The In_Hf–N_O complex in monoclinic HfO2 in P2_1/c (q = -1, S = 1/2, 3-fold coordinated O site with a mean Hf–O distance of 2.08 Å, approximate C1 symmetry) was studied in PBEsol on HSE06 geometries (remark: this charge is never the stable one), where its net unpaired spin on all hafnium atoms combined equals 0.00 electrons, its net unpaired spin on all indium atoms combined equals 0.00 electrons, its net unpaired spin on all nitrogen atoms combined equals 0.81 electrons and its net unpaired spin on all oxygen atoms combined equals 0.19 electrons.